Computed values

amorphous InGaZnO4 with a low mass density of 5.24 g cm⁻³, In atom (bonded to 4 O; to 5 O without the defect; 3.79 Å from the defect) at an O vacancy holding one H (charge +1; as H on metal; the missing O was bonded to 1 In, 1 Ga and 1 Zn; nearest metals Ga at 1.6 Å, Zn at 2.1 Å, In at 2.5 Å, Zn at 3.0 Å and In at 3.6 Å); DFT-r2SCAN (remark: not checked against measurements; a learned potential made the glass; without the cell's charged background, about 0.2 eV higher per unit of positive charge; with the core hole its sign may differ); initial-state In 1s binding-energy shift (relative to its element's mean in the defect-free film): 0.33 eV; initial-state In 1s binding-energy shift (relative to the same atom without the defect): 0.31 eV